First-principles data

HSE06 predicts that LuNbO₃ (P2₁) has a calculated VBM–CBM gap of 2.2 eV.
r2SCAN+rVV10 predicts that ScIrTe (Pnma) has a calculated VBM–CBM gap of 0.0 eV.
HSE06 predicts that RaIn₄Se₇ (C2/c) has a calculated VBM–CBM gap of 1.5 eV.
Experiment gives InGaO3 (β-Ga2O3 type, C2/m) a band gap of 3.3 eV (approximate). HSE06 predicts that hexagonal InGaO₃ has a calculated VBM–CBM gap of 3.3 eV.
r2SCAN predicts that TiTaCS₂ (Pnma) has a calculated VBM–CBM gap of 0.0 eV.
HSE06 gives InAlTe₂I₂ (Pc) a calculated VBM–CBM gap of 2.1 eV.
HSE06 predicts that LuTaO₄ (I4₁md) has a calculated VBM–CBM gap of 5.0 eV.
DD-RSH-CAM with spin-orbit coupling gives Sr₂PaP₃ (C2/m) a calculated VBM–CBM gap of 1.4 eV.
r2SCAN+rVV10 predicts that Sc₃SiSe₂ (Immm) has a calculated VBM–CBM gap of 0.0 eV.
Measurements on GeO2 (P42/mnm) find an optical gap of 5.35 eV (rutile, direct-allowed transition). G0W0 with spin-orbit coupling predicts that argutite (GeO₂) has a calculated VBM–CBM gap of 4.5 eV.
HSE06+D3 gives KLi₂TaTe₄ (I-42m) a calculated VBM–CBM gap of 1.6 eV.
TASK predicts that MgBe5As2Se3 (Imm2) has a calculated VBM–CBM gap of 2.1 eV.
HSE06 predicts that La6IrO12 (R-3) has a calculated VBM–CBM gap of 2.3 eV.
r2SCAN predicts that AgAuIn₂S₄ (I-4) has a calculated VBM–CBM gap of 0.2 eV.
HSE06 predicts that TlTmS₂ (R-3m) (remark: 4f levels left out) has a calculated VBM–CBM gap of 1.9 eV.
r2SCAN+rVV10 predicts that NaIn₃Cl₄ (R3m) has a calculated VBM–CBM gap of 1.7 eV.
HSE06 gives Cs₃TaTe₂S₂ (Pnma) a calculated VBM–CBM gap of 2.7 eV.
HSE06 predicts that Al5AsP4 (Cmc21) has a calculated VBM–CBM gap of 2.6 eV.
HSE06 gives AlTe (P6₃/mmc) a calculated VBM–CBM gap of 1.5 eV.
HSE06 gives HgS₂ (Pa-3) a calculated VBM–CBM gap of 0.6 eV.
HSE06+D3 gives GaSeCl (Pmn2₁) a calculated VBM–CBM gap of 3.9 eV.